At the r2SCAN+rVV10 level, C35H30BrFN4O4 (space group P1, no. 1) shows a mean atoms-in-molecules (AIM) basin volume for C of 9.8 Å^3, a mean atoms-in-molecules (AIM) basin volume for H of 6.6 Å^3, a mean atoms-in-molecules (AIM) basin volume for O of 17.3 Å^3, a mean atoms-in-molecules (AIM) basin volume for N of 12.4 Å^3, a mean atoms-in-molecules (AIM) basin volume for Br of 35.6 Å^3 and a mean atoms-in-molecules (AIM) basin volume for F of 14.5 Å^3.

According to r2SCAN+rVV10, VMoSe4 (space group P-6m2) has a mean atoms-in-molecules (AIM) basin volume for V of 9.8 Å^3, a mean atoms-in-molecules (AIM) basin volume for Mo of 13.9 Å^3 and a mean atoms-in-molecules (AIM) basin volume for Se of 25.0 Å^3.

At the r2SCAN+U level, K3NiPd3O8 (space group C2/m) shows a mean atoms-in-molecules (AIM) basin volume for K of 17.3 Å^3, a mean atoms-in-molecules (AIM) basin volume for Ni of 9.5 Å^3, a mean atoms-in-molecules (AIM) basin volume for Pd of 12.0 Å^3 and a mean atoms-in-molecules (AIM) basin volume for O of 12.7 Å^3.

According to r2SCAN+rVV10, Al4MnZnSe8 (space group P-4, no. 81) has a mean atoms-in-molecules (AIM) basin volume for Zn of 14.7 Å^3, a mean atoms-in-molecules (AIM) basin volume for Mn of 15.0 Å^3, a mean atoms-in-molecules (AIM) basin volume for Al of 6.3 Å^3 and a mean atoms-in-molecules (AIM) basin volume for Se of 35.5 Å^3.

At the r2SCAN+U+rVV10 level, C12H24Ba2Cl2N4NiO18 (space group P-1, no. 2) shows a mean atoms-in-molecules (AIM) basin volume for Ba of 24.2 Å^3, a mean atoms-in-molecules (AIM) basin volume for Ni of 9.0 Å^3, a mean atoms-in-molecules (AIM) basin volume for C of 7.4 Å^3, a mean atoms-in-molecules (AIM) basin volume for O of 17.5 Å^3, a mean atoms-in-molecules (AIM) basin volume for N of 13.6 Å^3 and a mean atoms-in-molecules (AIM) basin volume for H of 2.7 Å^3.

At the DFT (r2SCAN) level, CaLa2Ir2 (space group P4/mbm) shows a mean atoms-in-molecules (AIM) basin volume for Ca of 17.9 Å^3, a mean atoms-in-molecules (AIM) basin volume for La of 22.7 Å^3 and a mean atoms-in-molecules (AIM) basin volume for Ir of 31.3 Å^3.

At the r2SCAN+rVV10 level, C8H8O2S2 (space group P-1, no. 2) shows a mean atoms-in-molecules (AIM) basin volume for C of 9.5 Å^3, a mean atoms-in-molecules (AIM) basin volume for H of 5.6 Å^3, a mean atoms-in-molecules (AIM) basin volume for O of 17.1 Å^3 and a mean atoms-in-molecules (AIM) basin volume for S of 22.7 Å^3.

According to r2SCAN+rVV10, GaAuLa2Se5 (space group Cmc21, no. 36) has a mean atoms-in-molecules (AIM) basin volume for La of 21.6 Å^3, a mean atoms-in-molecules (AIM) basin volume for Au of 23.8 Å^3, a mean atoms-in-molecules (AIM) basin volume for Ga of 13.6 Å^3 and a mean atoms-in-molecules (AIM) basin volume for Se of 29.1 Å^3.

At the r2SCAN+rVV10 level, C6H5IN2O2 (space group P-1, no. 2) shows a mean atoms-in-molecules (AIM) basin volume for C of 10.0 Å^3, a mean atoms-in-molecules (AIM) basin volume for H of 5.0 Å^3, a mean atoms-in-molecules (AIM) basin volume for O of 16.0 Å^3, a mean atoms-in-molecules (AIM) basin volume for N of 11.2 Å^3 and a mean atoms-in-molecules (AIM) basin volume for I of 41.5 Å^3.

At the DFT (r2SCAN) level, LaSrGe3 (space group Cmcm, no. 63) shows a mean atoms-in-molecules (AIM) basin volume for Sr of 20.8 Å^3, a mean atoms-in-molecules (AIM) basin volume for La of 24.7 Å^3 and a mean atoms-in-molecules (AIM) basin volume for Ge of 28.1 Å^3.

According to r2SCAN+rVV10, KRbTe2 (space group P-62m, no. 189) has a mean atoms-in-molecules (AIM) basin volume for Rb of 30.6 Å^3, a mean atoms-in-molecules (AIM) basin volume for K of 25.3 Å^3 and a mean atoms-in-molecules (AIM) basin volume for Te of 56.3 Å^3.

At the r2SCAN+rVV10 level, C2H8NNaO6P2 (space group P-1, no. 2) shows a mean atoms-in-molecules (AIM) basin volume for Na of 8.8 Å^3, a mean atoms-in-molecules (AIM) basin volume for C of 9.4 Å^3, a mean atoms-in-molecules (AIM) basin volume for P of 3.5 Å^3, a mean atoms-in-molecules (AIM) basin volume for O of 17.7 Å^3, a mean atoms-in-molecules (AIM) basin volume for N of 11.5 Å^3 and a mean atoms-in-molecules (AIM) basin volume for H of 3.6 Å^3.

According to r2SCAN+U, VTiO4 (space group Pm, no. 6) has a mean atoms-in-molecules (AIM) basin volume for Ti of 6.9 Å^3, a mean atoms-in-molecules (AIM) basin volume for V of 7.0 Å^3 and a mean atoms-in-molecules (AIM) basin volume for O of 13.4 Å^3.

At the DFT (r2SCAN) level, Ga3Pt4HfY2 (space group P-4m2, no. 115) shows a mean atoms-in-molecules (AIM) basin volume for Y of 15.6 Å^3, a mean atoms-in-molecules (AIM) basin volume for Hf of 14.3 Å^3, a mean atoms-in-molecules (AIM) basin volume for Pt of 24.9 Å^3 and a mean atoms-in-molecules (AIM) basin volume for Ga of 14.8 Å^3.

According to DFT (r2SCAN), Pd3Tl2Se2 (space group R-3m) has a mean atoms-in-molecules (AIM) basin volume for Pd of 17.7 Å^3, a mean atoms-in-molecules (AIM) basin volume for Tl of 23.6 Å^3 and a mean atoms-in-molecules (AIM) basin volume for Se of 24.3 Å^3.

According to DFT (r2SCAN), Pt4TiSr2Ge3 (space group P-4m2, no. 115) has a mean atoms-in-molecules (AIM) basin volume for Sr of 17.5 Å^3, a mean atoms-in-molecules (AIM) basin volume for Ti of 11.6 Å^3, a mean atoms-in-molecules (AIM) basin volume for Pt of 25.1 Å^3 and a mean atoms-in-molecules (AIM) basin volume for Ge of 16.8 Å^3.